- (101) face of α-cristobalite (SiO2) bearing 4.9 single silanols (≡Si–OH) per square nanometre, reaction O-Ti(OEt)3* + H2O → O-Ti(OH)(OEt)2* + EtOH (co-reactant's ligand exchange; following O-H* + Ti(OEt)4 → O-Ti(OEt)3* + EtOH; the grafted Ti is bonded to one O of the surface), calculated in a cell of 1.63 square nanometers: HSE06-D3(BJ)//r2SCAN+rVV10 energy of the slab's lowest unoccupied state relative to the vacuum level after reaction and removal of any gas-phase product -1.70 eV
- GaN(10-10) with every surface Ga capped by one NH2 and every surface N by one H, reaction N-H* + Ti(NMe2)4 → N-Ti(NMe2)3* + HNMe2 (first ligand exchange), calculated in a cell of 0.99 square nanometers: HSE06-D3(BJ)//r2SCAN+rVV10 energy of the slab's lowest unoccupied state relative to the vacuum level after reaction and removal of any gas-phase product -1.97 eV
- Si0.5Ge0.5(100) with each Si–Ge dimer capped by OH at Si and H at Ge, alternating sides along the row, etch step (*Ge)2(*GeH)Si(OH) + H2O(g) + H2O(g) → (*Ge)2Si(OH)2 + *GeH2 + H2O(g) (H2O breaking the Si-Ge dimer bond, with a second H2O as the proton's relay), Si center, neighbors before reaction O (1.66 Å), Ge (2.39 Å), Ge (2.39 Å) and Ge (2.46 Å), scission of the 2.46 Å bond, 1.22 nm² cell: HSE06-D3(BJ)//r2SCAN+rVV10 (remark: its k-points omit Γ, so the gap may be too wide; one random arrangement of the alloy) slab LUMO energy vs. vacuum after reaction, with any gas-phase product removed -3.28 eV
- H-terminated Ge(111) (one H per surface Ge atom), etch step (*Ge)SiH3 + HF(g) → *GeH + SiH3F(g) (HF breaking the last Si-Ge back bond), computational cell spanning 1.25 nm² in the surface plane: r2SCAN+rVV10 (remark: its k-points omit Γ, so the gap may be too wide) slab LUMO energy vs. vacuum after reaction, with any gas-phase product removed -3.20 eV
- H-covered 4H-SiC(11-20), reaction NH3(g) + H* → NH2* + H2(g) (exchange with a surface group; the two bonds swap partners) at a surface Si atom, 1.07 nm² cell: HSE06-D3(BJ)//r2SCAN+rVV10 (remark: its k-points omit Γ, so the gap may be too wide) energy of the slab's lowest unoccupied state relative to the vacuum level after reaction and removal of any gas-phase product -1.22 eV
- β-Si3N4(0001) with respective NH2 and NH surface densities of 6.0 and 6.0 nm⁻², reaction N-H* + SnMe(NMe2)3 → N-SnMe(NMe2)2* + HNMe2 (first ligand exchange), calculated in a cell of 1.50 square nanometers: HSE06-D3(BJ)//r2SCAN+rVV10 energy of the slab's lowest unoccupied state relative to the vacuum level after reaction and removal of any gas-phase product -0.86 eV
- H-terminated Si(111) (one H per surface Si atom), etch step (*Si)3Si• + IF5(g) → (*Si)3SiF + IF4(g) (the dangling bond taking F from IF5), computational cell spanning 1.15 nm² in the surface plane: HSE06-D3(BJ)//r2SCAN+rVV10 (remark: its k-points omit Γ, so the gap may be too wide) slab LUMO energy vs. vacuum after reaction, with any gas-phase product removed -3.66 eV